With HSE06 hybrid DFT, we obtain for La2Rh4PtBi3 [P-4m2, No. 115] an average DOS within approximately ±0.2 eV of the Fermi level of 0.393 states/eV per atom.